First-principles data

| Compound | Space group | Case | measured | Theory | Result |
|---|---|---|---|---|---|
| hexagonal BaTiO3 | P63/mmc | - | density = 5.806 g/cm³ (hexagonal) | r2SCAN | volumetric mass density 5.86 g/cm3; ΔE vs. competing phases 8 meV per atom; E_coh 6.45 eV atom⁻¹ |
| AgCa2NaAs2 | No. 26 | - | - | HSE06 | magnetization M 0.0 Bohr magnetons per atom |
| CdPd2Ba | No. 166 | non-spin-polarized | - | r2SCAN | volumetric mass density 8.62 g/cm3; E_coh 3.39 eV atom⁻¹; N(E_F) 0.39 per eV per atom |
| Hg4SbCl5 | No. 1 | - | - | r²SCAN+rVV10 with independent particles and HSE06's gap | IPA optical dielectric constant 7.01; polarization anisotropy of the absorption onset 1.03 eV; photovoltaic efficiency limit for an absorber thickness of 500 nm 27.8 % |
| RuTiP | No. 189 | - | - | PBEsol | electrical resistivity at 300 K 214 micro-ohm cm |
| Nb2BeO4 | No. 6 | - | - | r2SCAN | ΔE_f -2.6 eV atom⁻¹ |
| SnHfBa2O6 | No. 225 | - | - | HSE06 | calculated smallest valence-to-conduction band separation at the same k-point 5.91 eV; calculated E_g (with SOC) 5.91 eV; volumetric mass density 7.78 g/cm3; ΔE vs. competing phases -8 meV per atom |
| La2Ba3Ge3 | No. 193 | - | - | PBE | average volume per atom 35 Å^3/atom |
| Cs3Ge3SbCl12 | No. 160 | - | - | r²SCAN+rVV10 | hydrostatic charge constant (d_h) 26.1 pC/N; largest shear piezoelectric strain constant 30.9 pC/N; max. thickness-shear k² 10.6 % |
| Sn4Co4Pa3Th | No. 215 | - | - | r²SCAN, harmonic | r2SCAN-calculated lowest optical vibrational frequency at Γ (minus sign for imaginary modes) 32 1/cm; highest q = 0 phonon frequency from the analytic part of the r2SCAN dynamical matrix 208 1/cm; lowest wavenumber of the cell-doubling phonons calculated with r2SCAN (negative if imaginary) 31 1/cm; phonon ω_min (r2SCAN, negative if imaginary, else 0) 0 1/cm; upper limit of the r2SCAN phonon spectrum 208 1/cm; r2SCAN phonon frequency averaged over all modes 121 1/cm |
| AlOsB | No. 63 | - | - | r2SCAN | calculated energy gap 0.0 eV |
| AgYSe2 | No. 19 | - | - | HSE06 | calculated smallest valence-to-conduction band separation at the same k-point 2.05 eV |